At the r²SCAN level, CdTe doped to 10^17.6 cm⁻³ with arsenic and grown at 500 °C with the anion chemical potential a fraction 0.1 of the way from the anion-poor to the anion-rich limit shows a log₁₀ of the free-hole density nh in cm⁻³ of 17.50, an acceptor ionization energy of 0.0518 eV, a log10 of the solubility limit in cm⁻³ of 18.96 and a solute supersaturation Δμ of -0.419 eV.